At the r²SCAN level, tetragonal Ca$_3$YPt$_4$ in #139 (+0.75% uniaxial strain parallel to [001]) shows a volume per atom of 21.0 Å³ per atom. According to HSE06, orthorhombic VNiAs in #62 (+3% uniaxial strain parallel to [100]) has a calculated band gap E$_g$ of 0.00 eV. According to r²SCAN, TaAu2 in P6/mmm has a min. optical phonon freq. at Γ (imag. as negative) of 44.13 cm⁻¹. According to PBEsol, Na2InH5 in P4/mmm (remark: without LO-TO splitting) has a maximum zone-center phonon frequency (no LO-TO splitting) of 1716 cm⁻¹. At the SevenNet-l3i5 (machine-learned potential) level, orthorhombic ScIn$_2$Se$_4$ in #74 shows a compression modulus of 44 GPa. According to TM, trigonal ScBi$_3$Sb$_2$Te$_9$ in #156 has a calculated band gap E$_g$ of 0.43 eV. At the r2SCAN0 level, anticotunnite Li$_2$O (-0.75% uniaxial strain parallel to [001]) shows a calculated E$_g$ (direct) of 8.999 eV. At the HSE06+D3 level, monoclinic C$_{16}$H$_{28}$CuN$_2$O$_2$ in #15 ((100)-plane biaxial strain: -1.5%) shows a largest C–ligand distance in the first coordination shell of 1.504 Å. According to MACE-MPA-0 (machine-learned potential), trigonal PdCo$_3$Ni$_4$Ge$_4$ in #156 has a min. optical phonon freq. at Γ (imag. as negative) of 26.04 cm⁻¹. According to r²SCAN, monoclinic Au$_7$Ag$_2$In$_2$ in #12 (+1% uniaxial strain parallel to [001]) has an electronic density of states near the Fermi level (within about 0.4 eV) of 0.274 states/eV per atom. According to HSE06, orthorhombic CaTl$_2$Bi$_2$ in #63 has a calculated band gap E$_g$ of 0.00 eV. At the SevenNet-l3i5 (machine-learned potential) level, orthorhombic TiMnV$_4$Mo$_2$ in #59 ((001)-plane biaxial strain: -1.6%) shows a volume per atom of 13.8 Å³ per atom.